First-principles data

| compound | space group | functional | formation energy [eV/atom] |
|---|---|---|---|
| Cl2 Ge1 La2 | No. 166 | r²SCAN+rVV10 | -2.00 |
| N2 Os1 Re4 Ti1 | No. 187 | PBEsol | -0.43 |
| Co3 Ga5 La8 O24 | No. 148 | r²SCAN+U | -2.87 |
| Cl1 I1 N2 Th2 | No. 99 | r²SCAN | -2.21 |
| Mo1 O10 P2 Ti1 | No. 85 | r²SCAN | -2.49 |
| Ba2PI | R-3m | r²SCAN+rVV10 | -1.71 |
| Ga1 La1 Pd2 | No. 62 | r²SCAN | -0.90 |
| Al1 Cu1 Te2 | No. 115 | r²SCAN+D4 | -0.34 |
| Ni2 Y1 Zr1 | No. 11 | r²SCAN | -0.40 |
| Os1 Pt2 Sc3 Sn3 | No. 189 | r²SCAN | -0.89 |
| Ba1 Na1 Pt1 | No. 216 | PBE | -0.37 |
| Co2 Si2 Y1 | No. 139 | PBE | -0.83 |
| As1 Ge1 Ir1 | No. 31 | r²SCAN | -0.41 |
| Cu3 P1 S4 | No. 121 | r²SCAN+rVV10 | -0.35 |
| beta-Li2SnO3 | - | r²SCAN | -2.06 |
| Tl2Cu2GeS4 | Ibam | HSE06+D3 | -0.42 |
| CaCu5Sb | P4/nmm | r²SCAN | -0.24 |
| Zr3Tl2N2 | R-3m | r²SCAN | -1.07 |
| Au1 Sb1 Y1 | No. 216 | r²SCAN | -0.81 |
| Ca1 P2 Ru2 | No. 139 | r²SCAN | -1.02 |
| Pt2 Si1 Zn1 | No. 194 | r²SCAN | -0.57 |
| Ir2 Ni3 Os1 Pt2 | No. 123 | r²SCAN | -0.05 |
| double perovskite Ba2YNbO6 | - | r²SCAN | -3.40 |
| Nb4 Si1 Sn2 Zr1 | No. 140 | PBEsol | -0.44 |